At the DD-r2SCAN level, the N_O–N_O center in m-HfO2 (O sites: CN = 3 to Hf, d_avg = 2.08 Å, and CN = 3 to Hf, d_avg = 2.08 Å, M = 2 μB (q = +2), 1 μB (q = +1)) (remark: the spin is unsure; such barriers missed their lab check, and real ones can be far lower) shows a classical capture barrier from the configuration-coordinate curves (electron capture at charge +2) of 1.30 eV and a Marcus capture barrier (electron capture at charge +2) of 0.98 eV. At the DD-r2SCAN level, a vanadium substitutional on Si in 3C-SiC in F-43m, #216 (μ_tot(q = 0) = 1 μB, μ_tot(q = -1) = 2 μB) (remark: such barriers missed their lab check, and real ones can be far lower) shows a classical capture barrier from the configuration-coordinate curves (electron capture at charge 0) of 0.01 eV, a Marcus capture barrier (electron capture at charge 0) of 0.01 eV, a classical capture barrier from the configuration-coordinate curves (hole capture at charge -1) of 2.48 eV and a Marcus capture barrier (hole capture at charge -1) of 2.14 eV. According to DFT-r2SCAN, vanadium (V, which isn't a vacancy) on Ti's site in rutile TiO2 in P42/mnm (net spin 0 μB at charge +1 and 1 μB at charge 0) (remark: depends on the cell's size; the host also self-traps holes; such barriers missed their lab check, and real ones can be far lower) has a classical capture barrier from the configuration-coordinate curves (hole capture at charge 0) of 0.08 eV. According to DD-r2SCAN, W on Hf's site next to interstitial H in HfZrO4 in Pc (net spin 1 μB at charge -2 and 0 μB at charge -3, in a metastable form at charge -2) (remark: such barriers missed their lab check, and real ones can be far lower) has a classical capture barrier from the configuration-coordinate curves (electron capture at charge -2) of 0.00 eV and a Marcus capture barrier (electron capture at charge -2) of 0.00 eV. According to DD-r2SCAN, F on N's site next to Ge on Ga's site in wurtzite GaN in P63mc (net spin 0 μB at charge +3 and 1 μB at charge +2) (remark: one charge is never the lowest (negative U); the pair isn't bound at some charges; one vibration describes it poorly; such barriers missed their lab check, and real ones can be far lower) has a classical capture barrier from the configuration-coordinate curves (hole capture at charge +2) of 0.01 eV. According to DFT-HSE06, Al on Si's site next to Si on N's site in beta-Si3N4 in P63/m (on the N site with 3 Si neighbours at a mean 1.73 Å, net spin 0 μB at charge 0 and 1 μB at charge -1, in a metastable form at charge -1) (remark: one charge is never the lowest (negative U); the pair isn't bound at some charges; such barriers missed their lab check, and real ones can be far lower) has a classical capture barrier from the configuration-coordinate curves (electron capture at charge 0) of 0.02 eV and a Marcus capture barrier (electron capture at charge 0) of 0.01 eV.